Computed values

Task: estimate the vdW-DF3-opt1 result for ZnTiIrGa in F-43m.
Answer: enthalpy of formation -0.50 eV/atom

Task: estimate the LDA (VWN) result for Ti6In2ON in Fm-3m.
Answer: theoretical bandgap energy 0.00 eV

Task: estimate the SevenNet-l3i5 (machine-learned potential) result for Sn7C in Pmm2 (+0.75% uniaxial strain along [001]).
Answer: E_strain 0.128 meV per atom and σ (uniaxial, tension positive) 0.185 GPa

Q: What does GGA-PBEsol give for NbZrN in P4/nmm?
A: The volume is 14.5 Å3/atom.

Task: estimate the GGA-PBEsol result for Zn₄S₂SeTe in P-4m2.
Answer: volume 22.0 Å3/atom

Task: estimate the GGA-PBEsol result for Zn3Se2Te in I-4m2.
Answer: θD^el 252.2 K

Q: What does r²SCAN give for Ge₅C in Imm2?
A: The electronic density of states near the Fermi level (within about 0.4 eV) is 0.058 states/eV per atom and the highest Γ-point phonon frequency of the simulation cell is 642.4 cm^-1.

Q: What does GGA-PBEsol give for Ga₄SnBi₂Se in I-42m?
A: The elastic tensor component C44 is 27.64 GPa, the ν (Hill average) is 0.287, the polycrystalline P-wave velocity is 3.389 km/s, the vt (polycrystal) is 1.853 km/s and the θD^el is 199.9 K.